First-principles data

crystal; case; functional; remark; result
reactant complex of the gas-phase reaction HF + Si(OH)3(Si(OH)3) → SiH(OH)3 + SiF(OH)3; "singlet; second reactant: a molecular model of an oxygen vacancy, which is an Si-Si bond; surface modeled: silica"; ωB97M-V//ωB97X-D3(BJ); not checked against measurements; relative enthalpy ΔH at 298 K (isolated reactants taken as zero) -47.0 kJ mol⁻¹
acid–base equilibrium [Ti(H2O)6]³⁺ ⇌ H⁺ + [Ti(OH)(H2O)5]²⁺ in aqueous medium; -; LC-ωPBE-D3(BJ)/SMD//B3LYP-D4 with no outer waters and a literature proton hydration energy; "the same calculation in ωB97M-V/SMD missed its lab check; the method's mean absolute error on like measurements is 4.1 log units"; negative base-10 logarithm of the acid dissociation constant at 25 °C -4.4
amorphous In-Ga-Zn oxide (In:Ga:Zn = 3:1:2); "Zn atom (neighbours O at 1.93, 1.99, 2.02 and 2.10 Å; H at 1.90 Å; nearest metal Zn at 2.89 Å; 1.9 Å from the defect) at interstitial H (charge 0; as H on metal; nearest metals Zn at 1.7 Å, Zn at 1.9 Å, In at 2.7 Å, Ga at 3.1 Å and In at 3.3 Å)"; HSE06 on r²SCAN geometries; "a learned potential made the glass; the structure isn't a minimum in HSE06; this form is never the stable one in HSE06"; "s-orbital spin population in the atom's PAW sphere -0.009 electrons; p-orbital spin population in the atom's PAW sphere 0.001 electrons; on-site d spin population (PAW sphere) 0.033 electrons"
gas-phase reaction Ru(hfac)2(CO)2 → Ru(hfac)(CO)2 + hfac; hfac: hexafluoroacetylacetonate; r²SCAN-D4//PBE0-D3(BJ); not checked against measurements; enthalpy of reaction at 298 K 343.7 kJ mol⁻¹
HfCp2Me2 adsorbed on Co(0001), with a full layer of H in fcc hollows; coverage 1.19 per nm², intact; rev-vdW-DF2; not checked against measurements; adsorption energy, negative when adsorption is favourable -0.63 eV
isolated slab with 5 metal-atom layers built from bulk P21/c ZrO2 in the (-111) orientation; with 2 H2O taken up on each face per 44 Å² cell; r²SCAN+rVV10; not checked against measurements; "mean metal–ligand bond distance ⟨d⟩ in metal layer 1 numbered from the surface and averaged over the two faces 2.146 Å; mean metal–ligand bond distance ⟨d⟩ in metal layer 2 numbered from the surface and averaged over the two faces 2.142 Å; mean metal–ligand bond distance ⟨d⟩ in metal layer 3 numbered from the surface and averaged over the two faces 2.141 Å"
all-amorphous HfO2-on-InGaZnO4 stack; "O atom (bonded to 3 Hf at 2.05 to 2.19 Å; 5.4 Å from the defect's centre; 4.1 Å into the amorphous HfO2 from the interface) at an O vacancy with added 2 F (charge 0; 0.8 Å into the amorphous HfO2 from the interface) in a stack"; HSE06; "one small model of the interface; includes a wider rearrangement of the stack; atoms move off their sites"; IAO partial charge on O in the ground state -0.78 e
pristine Cu2O(111); ordered monolayer of the thiol C8H18S (R-SH → RS* + H*, R = octyl, H* on a surface anion), 4.84 molecules per nm², 3 per cell; optB88-vdW on rev-vdW-DF2 geometries; "this kind of calculation missed its lab check; such changes were mostly too negative; a non-stoichiometric surface may be more stable; the molecules pull a cation off the surface, and may etch it"; coating-induced vacuum level shift without band bending -1.58 eV